Calculated properties

[DFT (PBEsol)] rhombohedral Pd7P3 [#148], r2SCAN-optimized geometry: vF (Fermi-surface average) = 3.85 ×10⁵ m/s
[PBE0-D3(BJ)//ωB97X-D3(BJ)] the gas-phase ion-pair formation e⁻ + Re(OH)4 → Re(OH)3⁺ + OH⁻ + e⁻ (remark: not checked against measurements; a ground state's spin is unsure): 0 K thermochemical threshold energy = 9.10 eV
[harmonic transition-state theory on optB88-vdW//rev-vdW-DF2] the reaction Al(N(CH3)2)(Cp)* → Al(N(CH3)2)* + (Cp)* on Al-terminated γ-TiAl(110) (remark: the same calculation in rev-vdW-DF2 missed its lab check on barriers): log10 k_fwd (s⁻¹) at 200 °C = 5.1, log10 k_fwd (s⁻¹) at 300 °C = 6.6, log10 k_fwd (s⁻¹) at 400 °C = 7.7, base-10 logarithm of the per-site reverse rate constant in s⁻¹ at 300 °C and unit coverages = 12.2
[r2SCAN ΔSCF on r2SCAN+rVV10 geometries] Ru(0001) surface with a monolayer of hydrogen adsorbed at fcc hollow sites, C atom (in C5H9N2, which has no bond to the surface; bonded to H, C and N; one of 2 alike) of reacted 1,3-dimethylimidazol-2-ylidene (turned into C5H9N2 (with H from the slab, with no bond to the surface)), coverage 0.99 × 10¹⁴ cm⁻² (remark: not checked against measurements; other products may be lower; the hole is probably overscreened in this small cell; a charge-transfer final state, so the main line may lie higher): core-level C 1s binding-energy shift (relative to C bonded to H, C and N in gaseous IMe, after adding the adsorbate-free surface's work function) = 0.63 eV, final-state (screening) part of the C 1s shift (relative to C bonded to H, C and N in gaseous IMe, after adding the adsorbate-free surface's work function) = -2.55 eV
[DFT (r2SCAN)] hexagonal Zr4Al3 [#191], C(i) (remark: not checked against measurements): E_f − E_f,min for C sites, Zr-rich limit bounded by zero native defect formation energy = 0.00 eV, E_f − E_f,min for C sites, Al-rich limit bounded by zero native defect formation energy = 0.00 eV, ΔEf relative to the most stable C site (midpoint chemical potentials) = 0.00 eV
[RPBE-D3//r2SCAN+rVV10] O3 adsorbed on bare rutile SnO2(110), coverage 0.78 per nm², intact (remark: depends on the slab's thickness): binding energy to the surface (negative if bound) = -0.58 eV
[r2SCAN-D4//ωB97X-D3(BJ)] gas-phase electron-impact dissociative ionization GaF3(CO) + e⁻ → CO⁺ + GaF3 + 2e⁻ (remark: not checked against measurements): 0 K thermochemical threshold energy = 14.39 eV
[LAK with a full core hole on r2SCAN geometries] a-InGaZnO (In:Ga:Zn = 5:1:6), O atom (neighbours Zn at 1.95 Å (which has 4 O), Zn at 2.03 Å (4 O), Zn at 2.10 Å (4 O), In at 2.12 Å (4 O); 2.12 Å from the defect) at an O vacancy (charge +2; the missing O was bonded to 2 In and 2 Zn; nearest metals Zn at 2.0 Å, Zn at 2.4 Å, In at 2.4 Å, In at 2.7 Å and Zn at 3.0 Å), broadening of 1 eV, energy axis shifted so the ZnO peak matches experiment (remark: such values missed their lab check; a learned potential made the glass): O K-edge absorption threshold (taken at a cross-section of 0.25 Mb) = 531.44 eV, absorption-weighted mean photon energy ⟨E⟩ at the O K edge from 528 to 548 eV = 538.33 eV, O K-edge XAS peak position (1st of 4 peaks) = 533.6 eV, E_peak (O K-edge XAS, 2nd of 4 peaks) = 535.5 eV, energy of the 3rd of 4 peaks in the O K-edge XAS spectrum = 537.5 eV, location of the 4th of 4 maxima in the O K-edge absorption cross-section = 541.0 eV
[HSE06+rVV10 on r2SCAN+rVV10 geometries] one In atom on free-standing monolayer h-BN with a single B vacancy whose 3 rim atoms are replaced by O, adsorption minimum, periodically repeated 71-atom sheet: HOMO energy relative to the vacuum level on the atom's side = -2.86 eV, energy of the lowest unoccupied state referenced to the atom-side vacuum level = -1.90 eV
[ωB97M-V//ωB97X-D3(BJ)] gaseous CH3CH2CH2CH2CH2CHNH2 (remark: not checked against measurements): adiabatic ionization potential = 5.42 eV
[DFT (r2SCAN)] Ru segregant at the Σ11 (113)[1-10] STGB in fcc Rh, most energetically favourable site, 1 impurity atom per 0.84 nm²: nearest Rh neighbor distance of the Ru solute = 2.62 angstrom, QTAIM charge of the Ru solute = 0.24 e, Voronoi volume of the Ru solute = 13.5 Å^3
[r2SCAN+rVV10] dimerized Si0.5Ge0.5(100)-(2×1) with all dimer atoms singly capped by hydrogen, etch step (*Si)2SiF2 + HF(g) → (*Si)SiF3 + *SiH (HF breaking the Si-Si back bond; once the site has reacted with 1 HF), silicon atom with starting bonds of 1.60 and 1.61 Å to fluorine and 2.34 and 2.35 Å to silicon, losing the 2.35 Å bond, 1.22 nm² simulation cell (remark: one random arrangement of the alloy): outward dipole moment of the cell at the TS relative to the unreacted surface = -0.07 e Å, Hirshfeld (stockholder) charge of the reacting fluorine atom in the activated complex = -0.10 e, Hirshfeld (stockholder) charge of the reacting hydrogen atom in the activated complex = 0.06 e, Δμz per cell (surface with adsorbed products − initial surface, z pointing out of the surface) = -0.07 e Å
[r2SCAN ΔSCF on r2SCAN+rVV10 geometries] Si(100)-(2×1) with two Cl atoms per dimer, one at each end, C atom (in C2H6Ga; bonded to 3 H and Ga; one of 2 alike) of reacted GaMe3 (split into C2H6ClGa (with Cl from the slab, with no bond to the surface) and CH3 (on Si)), coverage 0.85 × 10¹⁴ cm⁻² (remark: its lab check passed, but had no case like this; other products may be lower): C 1s core-electron binding energy (CEBE) from the adsorbate-free substrate's vacuum level on a scale anchored to one measured line = 289.20 eV
[r2SCAN+rVV10//rev-vdW-DF2] reaction Ni(dmap)* + O* → Ni(CH3N(CH2)CH2CH(CH3)O)* + OH* on Ni(111), dmap: 1-dimethylamino-2-propoxide (remark: the same calculation in rev-vdW-DF2 missed its lab check): activation energy Ea (reference: reactants adsorbed separately) = 1.48 eV
[LAK on r2SCAN geometries] a-InGaZnO (In:Ga:Zn = 1:3:6), Zn atom (neighbours O at 1.89 and 1.90 Å; nearest metal Zn at 2.63 Å; 1.75 Å from the defect) with the most spin in its sphere at an O vacancy holding one H (charge 0; as H on metal; the missing O was bonded to 1 Ga and 3 Zn; nearest metals Zn at 1.6 Å, Zn at 1.7 Å, Zn at 1.8 Å, Zn at 3.5 Å and Zn at 3.5 Å) (remark: a learned potential made the glass; this form is never the stable one in HSE06): s contribution to the local spin moment in the PAW sphere = 0.104 electrons, p component of the local spin magnetization in the PAW sphere = 0.076 electrons, net spin of d character in the atom's projector augmented-wave sphere = 0.001 electrons
[DFT (r2SCAN)] Zr atom dissolved interstitially in amorphous Ta4N5, initially placed in the largest voids and relaxed, averaged over sites (remark: this method missed its lab check; a learned potential made the glass; other atoms move most in some hops; the glass settled further at some sites; some hops end in hardly any well; single hops understate the barrier to diffusion): migration barrier of the lowest-energy single hop, relative to its starting site = 2.00 eV, E_sol at the TS of the minimum-barrier hop (vs. bulk Zr) = 0.76 eV
[r2SCAN+rVV10] amorphous Al2O3 network, reaction Al-O + NH3 → Al-NH2 + H-O of one molecule with one Al-O bond, attack on Al bonded to 4 O, cleaving one typical 1.77 Å bond to O that links 3 Al, at 115° and 118° to that bond (remark: a learned potential made the glass; other bonds change too; the attacked bond doesn't fully break): ZPE(products) − ZPE(free reactant molecule) − ZPE(empty glass) = 0.11 eV
[DFT (r2SCAN)] InGaZnO4 (amorphous, quench rate = 270 K/ps), O atom (bonded to 1 In and 3 Zn; 3.30 Å from the defect) at interstitial H (charge +1; as a hydroxyl; nearest metals Zn at 2.3 Å, In at 2.5 Å, Zn at 2.8 Å, In at 2.9 Å and Zn at 3.1 Å) (remark: not checked against measurements; a learned potential made the glass; without the cell's charged background, about 0.2 eV higher per unit of positive charge; with the core hole its sign may differ): initial-state contribution to the O 1s binding energy shift from the average over O atoms in the defect-free film = 0.26 eV, initial-state O 1s core-level shift (CLS) from the same atom's binding energy in the pristine structure = 0.30 eV
[DD-PBE0] interstitial F in amorphous In-Ga-Zn oxide (In:Ga:Zn = 3:2:1), at a site where it rests at charge -1 as a fluoride ion, with F bonded to Ga at 2.00 Å, In at 2.30 Å, In at 2.51 Å, Fermi level at the conduction band minimum, against ½F2 (remark: a learned potential made the glass; not checked against measurements; one site in one model): defect formation energy E^f[X^q] for q = -1 = -3.33 eV
[RPBE] cubic Ir [#225], relaxed (111)[11-2] shear, constant hydrostatic P = 8 GPa, stress and strain measured from the pressurized state: shear stress (true) at 1.4% applied shear strain = 2.81 GPa, shear stress (true) at 3.5% applied shear strain = 6.86 GPa, shear stress (true) at 7% applied shear strain = 12.8 GPa, shear stress (true) at 10.5% applied shear strain = 17.2 GPa
[RPBE//r2SCAN+rVV10] LaF3 (0001) surface, ligand transfer F* + SiCl4 → Cl* + SiFCl3, which hands Cl to a top La atom (originally bonded to 9 F; already with 1 Cl in place of as many F), simulation cell with a 1.33 nm² cross-section parallel to the surface (remark: r2SCAN+rVV10 missed its lab check on barriers; other bonds change too; the barrier may be largely the molecule's release from another site): activation energy Ea, referenced to the adsorbed state = 0.84 eV, transition state energy with respect to the separated reactants = 1.21 eV, transition-state energy relative to the adsorbed products = 1.28 eV, overall barrier including desorption (largest rise from any state to a later one) = 1.21 eV
[optB88-vdW//rev-vdW-DF2] Ti(CH3)Cp2 adsorbed on Si-terminated C54-TiSi2(111) (remark: the same calculation in rev-vdW-DF2 missed its lab check; some starts fell apart, so it may be short-lived): formation energy relative to Ti(s), CH4(g) and H2(g) = 9.43 eV
[r2SCAN+rVV10] otherwise hydrogen-covered GaN (0001) face with a single In atom incorporated at the closest equivalent outermost-layer site not directly bonded to the reaction center, reaction NH2* + H* → NH3(g) (recombinative desorption) at two neighbouring top atoms (Ga-NH2 and Ga-H), fractional H surface coverage 0.75, slab supercell with 1.05 nm² surface area per side (remark: not checked against measurements): reaction energy with products at infinite separation = 2.56 eV, ΔE(ads. products), pre-desorption reaction energy = 0.92 eV, energy required to desorb the gaseous product = 1.64 eV
[G0W0@r2SCAN + r2SCAN+rVV10 relaxation energies] 2H-WSe2, Zn(W) (remark: not converged with the cell's size; not checked against measurements): (0/−1) CTL above the VBM = 0.34 eV
[HSE06 on r2SCAN geometries] amorphous In-Zn-O with In:Zn = 2:1, hydroxyl's H at interstitial H (charge -1; with two electrons trapped on metals) (remark: such values missed their lab check, which had only other elements; a learned potential made the glass; most sites may ionize in a larger cell; some sites aren't minima in HSE06; most sites include a lasting rearrangement of the glass; most sites are probably less stable than at charge +1): absolute ²H quadrupole coupling constant C_Q, averaged over 8 sites = 0.245 MHz, ²H quadrupole coupling e²qQ/h (C_Q), smallest magnitude among 8 sites = 0.197 MHz, ²H quadrupole coupling e²qQ/h (C_Q), largest magnitude among 8 sites = 0.294 MHz, ²H C_Q magnitude std. dev. (1σ, 8 sites) = 0.032 MHz
[B2GP-PLYP-D3(BJ)//ωB97X-D3(BJ)] the gas-phase dissociative electron attachment e⁻ + Zn(CH2SiMe3)Cl → Zn(CH2SiMe3) + Cl⁻ (remark: not checked against measurements): 0 K thermochemical threshold energy = 1.10 eV
[DFT (r2SCAN)] a-InGaZnO (In:Ga:Zn = 2:1:2), O atom (bonded to 2 In and 1 Zn; 3.64 Å from the defect) at an O vacancy holding two H (charge 0; as two H on metals; the missing O was bonded to 3 In and 1 Ga; nearest metals Ga at 1.9 Å, In at 2.3 Å, In at 2.6 Å, In at 2.6 Å and Ga at 3.3 Å) (remark: such values missed their lab check; a learned potential made the glass): ¹⁷O C_Q = 5.35 MHz, electric field gradient asymmetry parameter = 0.33
[DFT (r2SCAN)] tetragonal Pt5TlP [#123], r2SCAN-optimized geometry: ρλ along the a axis at constant λ = 30.4 ×10⁻¹⁶ Ω m², ρ₀λ product along c (constant mean free path approximation) = 20.9 ×10⁻¹⁶ Ω m², resistivity-mean free path product ρλ in the constant-λ approximation (from the orientationally averaged conductivity) = 26.4 ×10⁻¹⁶ Ω m²
[ωB97M-V//r2SCAN+rVV10] methylated amorphous SiO2 (a model of SiOCH), with 2.8 Si-CH3 and 1.4 OH per nm², (tert-butylimido)tris(dimethylamido)tantalum adsorbed on a full inhibitor layer of (dimethylamino)trimethylsilane (bound by SiMe3(NMe2) + H* → SiC3H9* + C2H7N; 0.7 per nm²), 1.45 nm² cell (remark: not checked against measurements; one patch of a glass that a learned potential made; the slab may have a lower form): molecular adsorption energy, E(surface + molecule) − E(surface) − E(molecule) = -1.07 eV
[r2SCAN+rVV10] chromium-doped AlN, rocksalt phase, doping level 8.33% of cation sites, zero pressure, one Al44Cr4N48 SQS (remark: an electronic state is unsure): cell volume normalized per cation site = 16.56 Å^3, N↑ − N↓ spin moment per cell, starting from parallel spins = 12 Bohr magnetons
[r2SCAN+rVV10 on rev-vdW-DF2 geometries] clean TiO2 anatase (101), ordered monolayer of the carboxylic acid C5H10O2 (R-COOH → RCOO* + H*, R = butyl, H* on a surface anion), 2-molecule cell, 3.45 molecules/nm² (remark: not checked against measurements): monolayer formation energy per molecule from the uncoated substrate and the vapor (negative values favorable) = -1.72 eV
[B2GP-PLYP-D3(BJ)//ωB97X-D3(BJ)] gaseous BCl3(NH3), name: amminetrichloroboron (remark: not checked against measurements): VIE = 10.41 eV, adiabatic ionization potential = 10.00 eV